DFT results

HSE06 hybrid DFT gives triclinic GaZnF$_{5}$ [#2] (carriers: electrons) a HSE06 conduction-band effective mass in the light-mass direction of 0.46 m_0, a HSE06 electron effective mass along the heaviest direction of 0.50 m_0, an assured conduction-band density of states effective mass at the HSE06 level of 0.48 m_0, a HSE06 Fermi surface complexity factor for electrons of 1, an assured HSE06 conduction-band complexity factor of 1 and a smallest HSE06 direct gap between the first and second conduction bands near the band edge (up to 5 eV) of 3.74 eV.
r2SCAN+rVV10 gives a (101)-oriented surface of chalcopyrite SnCdAs$_{2}$ a surface energy of 0.69 J m-2.
r2SCAN meta-GGA predicts that cubic PtLi$_{2}$As [#216] has a crystallographic density D$_{x}$ of 8.62 g/cc, an E$_{compound}$ − E$_{competing}$ phases of 55 meV per atom, a cohesive energy (E$_{coh}$) of 3.63 eV/atom and a DOS(E$_{F}$) of 0.33 per eV per atom.
strained cells' levels (r2SCAN, without spin-orbit coupling) gives tetragonal Ga$_{2}$PdTe$_{4}$ [#87] (temperature: 600, bands: hse06, carriers: electrons, doping: 19) a CBM deformation potential E$_{def}$ of 1.2 eV.
r2SCANh predicts that orthorhombic Ti$_{3}$Bi$_{4}$O$_{12}$ [#41] (remark: without LO-TO splitting) has an ω$_{max}$(Γ) of 865 1/cm.
a learned potential, on a structure that the potential relaxed and DFT didn't predicts that hexagonal V$_{2}$AlN$_{3}$ [#194] has a MLIP-relaxed volume (no DFT relaxation) of 8.35 Å3/atom, a ΔE$_{f}$ with both energy and relaxation from an ML potential instead of DFT of -1.248 eV/atom and a ML-potential decomposition energy (negative if stable, structure relaxed by the potential and not by DFT) of 93 meV per atom.
r2SCAN meta-GGA predicts that tetragonal In$_{6}$Ag$_{10}$P$_{7}$ [#115] has an enthalpy of formation of -0.13 eV/atom.
HSE06 hybrid DFT predicts that tetragonal CuCsGeSe$_{3}$ [#103] has a V/N of 32.9 Å3/atom.
r2SCAN meta-GGA predicts that Na2LiMgB6C6 [P312] has a logarithmic moment ω$_{log}$ of the Eliashberg spectral function at the r2SCAN level of 62.5 meV, a clean-limit London penetration depth (r2SCAN) of 86 nm, an intrinsic coherence length ξ$_{0}$ from r²SCAN of 9 nm, a r2SCAN superconducting gap anisotropy on the Fermi surface of 116 % and a r2SCAN-calculated λ × mean-squared phonon energy of 5336 meV².
r2SCANh predicts that Cs3(P2O2F10)(PF6) [P-1] has a calculated band-gap energy of 6.19 eV.
G0W0@r2SCAN (with r2SCAN's spin-orbit coupling added) predicts that monoclinic K$_{2}$SnSi$_{3}$O$_{9}$·H$_{2}$O [#14] has a calculated minimum direct band gap (G0W0+SOC) of 7.61 eV and a calculated minimum direct gap minus fundamental gap from G0W0 with spin-orbit coupling of 0.07 eV.
Boltzmann equation in PET-MAD, on a structure that the potential relaxed and DFT didn't predicts that trigonal Ta$_{2}$NaKO$_{4}$ [#164] (temperature: 300) has a MLIP-BTE fraction of phonon thermal conductivity arising from intermode tunneling at room temperature of 0.37 %, a fraction of the scattering of heat-carrying phonons arising from four-phonon (4ph) processes at room temperature in a Boltzmann transport calculation with a machine learning interatomic potential (MLIP) of 9.1 %, a mean free path above which phonons carry half of the heat at room temperature (Boltzmann transport, machine-learned potential) of 59.0 nm, a κ$_{ph}$(300 K) along a from Boltzmann transport with a machine-learned force field of 47.36 W/m-K, a BTE-calculated LTC along the b axis at room temperature using a machine-learning force field (MLFF) of 47.36 W/m-K and a c-axis phonon thermal conductivity κ$_{ph}$ at room temperature (Boltzmann transport equation, MLFF) of 6.33 W/m-K.
r2SCAN meta-GGA predicts that delafossite ScCuO$_{2}$ [#166] (temperature: 300) has a r2SCAN-BTE orientationally averaged lattice thermal conductivity at room temperature in the isotopically pure limit of 23.61 W/m-K, a four-phonon contribution to the total scattering rate of heat-carrying phonons at room temperature (BTE, r2SCAN) of 17.6 % and a phonon MFP at 50% of cumulative κ$_{L}$ at room temperature from the Boltzmann transport equation with r2SCAN of 84.6 nm.
Boltzmann equation in r2SCAN+U predicts that NaAg3Bi2Ni4V6O24 [C2/c] (temperature: 200) has a mean phonon Γ/ω at 200 K (r2SCAN+U BTE) of 3.59 % and a proportion of κ$_{lat}$ due to intermode phonon tunnelling at 200 K (Boltzmann transport, r²SCAN+U) of 55.24 %.
r2SCAN meta-GGA predicts that WC-type TcC has a V/N of 9.8 Å3/atom.
r2SCAN meta-GGA predicts that CaAl2C2 [P-3m1] has a crystallographic density D$_{x}$ of 3.02 g/cc, an E$_{compound}$ − E$_{competing}$ phases of -87 meV per atom and a cohesive energy (E$_{coh}$) of 5.25 eV/atom.
HSE06 hybrid DFT gives orthorhombic Be$_{3}$Se$_{2}$S [#36] a calculated band-gap energy of 4.23 eV.
r2SCAN meta-GGA predicts that orthorhombic AlSi$_{3}$O$_{3}$N$_{3}$ [#38] has a V/N of 10.7 Å3/atom.
r2SCAN meta-GGA gives monoclinic MgAg$_{2}$F$_{8}$ [#14] a crystallographic density D$_{x}$ of 4.45 g/cc, an E$_{compound}$ − E$_{competing}$ phases of -3 meV per atom and a cohesive energy (E$_{coh}$) of 3.21 eV/atom.
r2SCAN meta-GGA gives rhombohedral Sc$_{3}$ON [#148] a bulk modulus B of 138 GPa.
HSE06 hybrid DFT predicts that monoclinic NbTiCdLiO$_{6}$ [#7] has a low-frequency dielectric constant of 105.1.
r2SCAN meta-GGA gives hexagonal Ga$_{2}$SrP$_{2}$ [#194] a total magnetic moment per atom of 0.00 μB per atom.
r2SCAN meta-GGA gives orthorhombic Ta$_{2}$O$_{3}$Br$_{3}$ [#38] (gap: G0W0, wavelength: 589, thickness: 500) a calculated Kane energy at the minimum direct band gap of 0.00 eV.
r2SCAN meta-GGA gives YScSe2 [R-3m] a crystallographic density D$_{x}$ of 5.48 g/cc, an E$_{compound}$ − E$_{competing}$ phases of 24 meV per atom and a DOS(E$_{F}$) of 0.55 per eV per atom.
self-consistent phonons (a learned potential corrected by r2SCAN, on DFT's structure as the potential relaxed it when warm) predicts that tetragonal Ag$_{4}$AsSe$_{4}$Cl [#82] (temperature: 600) has an onset temperature of phonon stability (SCPH, ML potential corrected to r²SCAN) of 0.0 K and a SCPH anharmonicity σ at T = 600 K excluding zero-point fluctuations (interatomic potential corrected to the r2SCAN level) of 0.51.
r2SCAN meta-GGA predicts that ThRu4As10P2 [C2/m] (temperature: 300) has a lattice thermal conductivity κ$_{L}$ in the c direction at room temperature from the phonon BTE with the r2SCAN functional of 5.45 W/m-K.
r2SCAN meta-GGA gives trigonal CoFe$_{2}$ [#164] a total magnetic moment per atom of 2.45 μB per atom.
r2SCAN meta-GGA predicts that BaCaSn6 [P4/mmm] has a total magnetic moment per atom of 0.00 μB per atom.
r2SCAN meta-GGA predicts that monoclinic LuLa$_{3}$BaSi$_{3}$O$_{13}$ [#4] has a V/N of 13.9 Å3/atom.
r2SCAN+U gives α-VO$_{5}$S a largest site-resolved magnetic moment of 0.73 μ_B, a magnetic polarization J of 0.15 T and a lowest energy among non-FM spin configurations, referenced to FM of 1 meV per magnetic atom.
rev-vdW-DF2 gives trigonal Sb$_{8}$Te$_{9}$ [#164] an enthalpy of formation of -0.10 eV/atom.
r2SCAN+D4 gives rhombohedral Bi$_{2}$Cd$_{5}$ [#166] a max. eigenvalue of the ω$_{p}$ tensor of 7.58 eV, an electron mean free path–resistivity product λρ_0 of 11.9 10⁻¹⁶ Ω m², a ρ$_{0λ}$ along the optimal transport axis of 9.5 10⁻¹⁶ Ω m² and a ρλ figure of merit along the least favorable axis of 23.0 10⁻¹⁶ Ω m².